First-principles data

formula & space group & system & functional & remark & 600 K Seebeck coefficient when doped to 1e+18 carriers per cubic centimeter [uV/K] & 600 K Seebeck coefficient when doped to 1e+19 carriers per cubic centimeter [uV/K] & 600 K Seebeck coefficient when doped to 1e+20 carriers per cubic centimeter [uV/K] & 600 K Seebeck coefficient when doped to 1e+21 carriers per cubic centimeter [uV/K] \\
\hline
scandium(III) telluride & R-3, #148 & n-type conduction & r²SCAN + spin-orbit coupling & The undoped crystal's own electrons and holes change the coefficient by 10 μV/K or more up to 10¹⁹ per cm³ at 300 K, up to 10²⁰ at 600 K and up to 10²⁰ at 900 K, and the second set's often at heavier doping and lower temperature too. Those values, of which some even have their sign reversed, hang on the gap, and on giving electrons and holes the same relaxation time. r2SCAN usually makes a gap too narrow. HSE06 gives these bands a gap of 0.56 eV & 111 & 28 & -278 & -122 \\